Simulation summary

With DFT-r2SCAN, we obtain for aluminum arsenide (AlAs) (space group F-43m) (under a constant hydrostatic pressure of 8 GPa, in tension along [100], other stresses relaxed, stress and strain counted from the hydrostatic state) (remark: past the first instability in r2SCAN) a length of the most stretched Al–As bond at 22.5% tensile strain of 2.491 Å, a length of the most stretched Al–As bond at 25% tensile strain of 2.509 Å, a length of the most stretched Al–As bond at 27.5% tensile strain of 2.527 Å, a length of the most stretched Al–As bond at 30% tensile strain of 2.541 Å, a length of the most stretched Al–As bond at 32.5% tensile strain of 2.552 Å and a length of the most stretched Al–As bond at 35% tensile strain of 2.553 Å.

With HSE06 on r²SCAN geometries, we obtain for an O atom (bonded to 1 In and 2 Ga; 3.37 Å from the defect) at an O vacancy holding one H (charge -1; as H on metal; the missing O was bonded to 2 In and 1 Ga; nearest metals Ga at 1.9 Å, In at 2.3 Å, In at 2.5 Å, In at 3.6 Å and Ga at 3.7 Å) in amorphous In-Ga oxide (In:Ga = 1:1) (remark: such values missed their lab check; a learned potential made the glass; it may ionize in a larger cell; metals trap two of the electrons, and in HSE06 such forms are almost never as stable as charge +1) a ¹⁷O C_Q of 5.33 MHz.

With DLPNO-CCSD(T)/CBS//B3LYP-D4 plus ωB97M-V/SMD solvation, we obtain for the aqueous cleavage of the Si-O bond of Si(OH)2F-OSi(OH)3 (a cluster model of SiO2) by HF (2 further explicit waters, etchant at 1 mol/L, associative path) (remark: this method missed its lab check) a ΔGRC relative to isolated reactants (T = 25 °C) of 25.1 kJ/mol, a ΔG at 25 °C from the separated reactants to the first transition state (Si–F bond formation with hydrogen transfer) of 53.3 kJ/mol, a free-energy difference at 25 °C (first intermediate, an adduct, minus separated reactants) of 38.3 kJ/mol, a G_rel of the 2nd TS (H transfer, 25 °C, reference: reactants at infinite separation) of 47.4 kJ/mol, a Gibbs free energy of the second intermediate (adduct) relative to the separated reactants at 25 °C of 37.5 kJ/mol and a relative Gibbs energy of TS3 (Si-O scission, 25 °C, separated reactants = 0) of 42.1 kJ/mol.

Calculations on Re at the Σ5 (001) twist GB in fcc Rh (most stable site, one solute atom per 0.72 nm²) with DFT-r2SCAN yield a distance from the Re solute to the nearest Rh atom of 2.60 Å, an atoms-in-molecules (AIM) charge of the Re solute atom of 0.67 e and a Voronoi volume VV of solute Re of 13.4 Å3.

Calculations on O-vacancy defect in a-In-Ga-Zn-O of metal composition In:Ga:Zn = 3:2:1 (atomic) with DD-PBE0 (remark: a learned potential made the glass; not checked against measurements) yield a spread (σ) between samples of the long-range migration energy barrier from the most stable site, charge +2 of 0.22 eV.

Calculations on the N interstitial in IGZO (InGaZnO4) (space group P2/m) (Ga and Zn ordered in rows, charge 0, spin 1/2, about Cs symmetry, nucleus: O with 1 Zn at 1.99 Å and 3 In at 2.13 to 2.18 Å, 3.84 Å from the atom with the most spin, mean of 2 alike) with PBEsol on HSE06 geometries yield an isotropic ¹⁷O HFCC of -4.82 MHz, an axial component of the ¹⁷O hyperfine tensor, (A∥ − A_iso)/2 of -2.09 MHz, a nuclear quadrupole coupling constant of ¹⁷O of 0.92 MHz and a Voronoi spin population of the atom of 0.013 electrons.

With BEEF-vdW on rev-vdW-DF2 geometries, we obtain for an ordered monolayer of the amine C4H11N (R-NH2 → RNH2*, R = butyl) on bare Pd(111) (5.09 molecules per nm², 1 per cell) (remark: this kind of calculation missed its lab check; r2SCAN+rVV10's magnetism here may be an artefact; such changes were mostly too negative) a ΔWF upon coating of -3.08 eV.

Calculations on an O atom (neighbours Ga at 1.85 Å (which has 5 O), Ga at 1.88 Å (4 O), Ga at 2.10 Å (5 O)) in a-InGaO (In:Ga = 1:5) (defect-free, quenched sample 6, 1 eV broadening, energy scale calibrated to ZnO's measured peak) with r²SCAN with half a core hole (remark: such values missed their lab check; a learned potential made the glass) yield an E_onset (O K-edge, σ = 0.25 Mb) of 532.55 eV, an E_centroid (O K-edge XAS, 528–548 eV) of 539.27 eV, an O K-edge XAS peak position (1st of 4 peaks) of 534.8 eV, an O K-edge NEXAFS peak energy (2nd peak out of 4) of 538.9 eV, an O K-edge XAS peak energy E_peak (3rd of 4) of 540.7 eV and a 4th peak energy in O K-XANES (of 4 peaks) of 547.2 eV.

Calculations on an O atom (neighbours Ga at 1.85 Å (which has 4 O), Ga at 1.88 Å (4 O), Ga at 1.89 Å (5 O); 3.83 Å from the defect) at an O vacancy (charge +2; the missing O was bonded to 1 In and 2 Ga; nearest metals Ga at 2.1 Å, In at 2.1 Å, Ga at 2.6 Å, Ga at 3.0 Å and In at 3.5 Å) in a-InGaZnO (In:Ga:Zn = 1:4:1) (1 eV broadening, energy scale calibrated to ZnO's measured peak) with r²SCAN with half a core hole (remark: not checked against measurements; a learned potential made the glass) yield an oxygen K-edge photoabsorption cross section at peak 1 of 3 of 1.20 Mb, a σ_peak (O K-edge, 2nd of 3 peaks) of 1.14 Mb and a photoabsorption cross-section σ at the 3rd of 3 O K-edge peaks of 0.69 Mb.

Calculations on the aqueous reaction H2O2 + GeH2F(SiH3) → H2O + GeH2F(OSiH3) (undissociated molecules at 1 mol/L in pure water, no explicit solvent) with ωB97M-V/SMD//B3LYP-D4 (remark: checked against only a few measurements) yield a G(products) − G(reactants) at 25 °C of -446.7 kJ/mol and an electronic energy of reaction of -462.4 kJ/mol.

Calculations on an ordered monolayer of the amine C12H27N (R-NH2 → RNH2*, R = dodecyl) on adsorbate-free GaN(10-10) (2.43 molecules per nm², 2 per cell) with rev-vdW-DF2 (remark: this kind of calculation missed its lab check; such tilts were far too large; protons moved, so the layer isn't quite the equation's product) yield an average inclination of the tails to the substrate normal of 66.5 deg.

With PBEsol on HSE06 geometries, we obtain for the W-Lu pair (W_Hf–Lu_Hf) in baddeleyite-type hafnium oxide (charge -1, spin 1, about C1 symmetry, nucleus: Hf with 7 O at 2.05 to 2.25 Å, 3.41 Å from the atom with the most spin) a Voronoi spin population of the atom of 0.009 electrons.

With RPBE//r²SCAN+rVV10, we obtain for the reaction N (adatom) + Si (top layer) → N (top layer) + Si (adatom) (incorporation of an adatom) on clean Si(001)-(2×1) under −3.0% biaxial strain (2.22 nm² cell) (remark: not checked against measurements) a ΔE of incorporation (negative = energetically favorable) of -0.86 eV.

With r²SCAN+rVV10, we obtain for a single Nb adatom on monolayer h-BN a nearest B neighbor distance in the transition-state geometry of the most favorable hop of 2.52 Å, a vertical distance above the clean surface's outermost atom at the saddle of the minimum-barrier hop of 2.37 Å, a net atomic charge from Bader analysis at the saddle of the easiest hop of 0.21 e and an adatom spin moment magnitude (Hirshfeld) at the lowest-barrier hopping saddle point of 4.32 μB.

With r²SCAN on r²SCAN+rVV10 geometries, we obtain for reacted SiH2Cl2 (split into ClH2Si (on O and Ti) and Cl (on Ti)) on clean anatase TiO2(101) (coverage 0.86 per nm²) (remark: other products may be lower) a vacuum-level shift upon adsorption (vs. the adsorbate-free surface) of 0.21 eV.

Calculations on SiMe4 adsorbed on a free monolayer of WSe2 (coverage 0.66 per nm², intact) with r²SCAN+rVV10 yield a surface deformation energy of 0.00 eV, an adsorbate strain energy (distortion/interaction analysis) of 0.00 eV, an interaction energy of the deformed adsorbate and surface of -0.35 eV and a nonlocal vdW term of the adsorption energy of -0.28 eV.

Calculations on the first-order saddle point on the gas-phase protolysis pathway from SiCl(CH3)3 + CH3CH2OH to SiCl(CH3)2(OCH2CH3) + CH4 (singlet path) with ωB97X-D3(BJ) yield a d(H–C) of the forming bond of 1.51 Å and a MBO(H···C) for the bond being formed of 0.33.

Calculations on diffusion of the pair of substitutional Cu and a vacancy on Ni sites along the coincidence interface of NiAl(110) with Si-terminated 3C-SiC(111) (matched at 10:14 surface cells, rotated by 10.9°, SiC strained by 1.4% and -0.6%) with RPBE (remark: the same calculation in r2SCAN missed its lab check; an idealized interface) yield an activation energy for migration along [001] of 2.85 eV.

Calculations on the reaction Ag* + Cl* + C2H6(g) → Ag(C2H5)* + HCl(g) at a top Ag atom (originally bonded to 4 Cl) on AgCl(100) (1.81 nm² cell) with ωB97M-V//r²SCAN+rVV10 (remark: not checked against measurements; a state may be metastable; the whole slab distorted, so it may not be the real surface) yield a reaction energy of the ligand's uptake of 2.49 eV.

Calculations on an H atom (neighbours In at 1.91 Å (which has 4 O), In at 2.05 Å (5 O); nearest O at 2.70 and 2.85 Å) at an O vacancy holding one H (charge 0; as H on metal; the missing O was bonded to 3 In; nearest metals In at 1.9 Å, In at 2.3 Å, In at 2.8 Å, In at 3.1 Å and Ga at 3.1 Å) in a-InGaZnO (In:Ga:Zn = 4:1:1) with DFT-r2SCAN (remark: a learned potential made the glass; the structure isn't a minimum in HSE06; this form is never the stable one in HSE06) yield a s-projected atomic spin population (PAW sphere) of 0.005 electrons.

Calculations on an O atom (bonded to 1 In and 2 Ga; 3.12 Å from the defect) at an O vacancy holding one H (charge -1; as H on metal; the missing O was bonded to 1 In, 1 Ga and 1 Zn; nearest metals In at 1.6 Å, Zn at 1.9 Å, Ga at 2.1 Å, Ga at 3.1 Å and Ga at 3.3 Å) in a-InGaZnO (In:Ga:Zn = 1:2:1) with HSE06 on r²SCAN geometries (remark: such values missed their lab check; a learned potential made the glass; it may ionize in a larger cell; metals trap two of the electrons, and in HSE06 such forms are almost never as stable as charge +1; includes a lasting rearrangement of the glass) yield a ¹⁷O C_Q of 5.36 MHz.

Calculations on an NbOI2-type monolayer of TaOI2 (relaxed from a polar start) with DFT-PBEsol (remark: the same calculation in r2SCAN+rVV10 missed its lab check; it has no polar well) yield a metal off-centring along the M–O chain axis of 0.000 Å.

Calculations on the etch step (*N)2(*NH)SiH + H2O(g) → (*N)2SiH(OH)···*NH2 (H2O adding across the Si-N back bond (to *NH)) on β-Si3N4(0001) with 6.0 NH2 and 6.0 NH per nm² (1.50 nm² cell) with transition-state theory on rev-vdW-DF2//r²SCAN+rVV10 (remark: r2SCAN+rVV10 missed its lab check on barriers) yield a base-10 logarithm of the first-order rate constant in s⁻¹ for reaction of the adsorbed reactant at 25 °C of -13.6 and a base-10 logarithm of the first-order rate constant in s⁻¹ for reaction of the adsorbed reactant at 250 °C of -2.4.

With CCSD(T) with a fixed core hole on r²SCAN+rVV10 geometries, we obtain for a Si atom (bonded to 4 F) of gaseous silicon tetrafluoride (SiF4) (isolated molecule) a Si 2p3/2 binding energy shift relative to Si bonded to 4 H in gas-phase SiH4 of 4.62 eV.